Computed values

Compound  Space group  Case  Method  Remark  Specific surface energy [J/m2]
Cd2HgS5Zn2(11-20) surface  R3m  8.0 Å film  r²SCAN+rVV10  doubtful: it includes the strain energy of another functional's geometry  0.47